Calculated properties

According to r²SCAN+U, InCrVF6 (P312) has an effective mass of electrons of 2.90 m_e.